First-principles data

r²SCAN+rVV10 gives planar-constrained hexagonal h-GaN with 8.33% of the cations replaced by Ca and 8.33% by Si (lattice-matched in plane to wurtzite (0001), biaxially strained by 0%, one SQS supercell (Ga₄₀Ca₄Si₄N₄₈)) (remark: not checked against measurements) a lattice parameter a of 3.201 Å and a c-axis lattice parameter of 5.051 Å.